DFT results

Compound  Space group  Functional  Lead of parallel spins over the best other order [meV per magnetic atom]
CrTaMo2O10  P21/m  r2SCAN+U  -2
La12Mo11O36  P-1  r2SCAN+U  -75